Simulation summary

r2SCAN+rVV10 run on RuLiSrBaO6 [F-43m] finished: formation energy = -2.1 eV per atom
vdW-DF2 run on SnPdCaGe [R3m] finished: formation energy = -0.5 eV per atom
SCAN run on CsAsH [C2/m] (remark: doubtful: it includes the strain energy of another functional's geometry) finished: formation energy = -0.4 eV per atom
PBEsol run on AgCoBa2N [P4/mmm] finished: formation energy = -0.4 eV per atom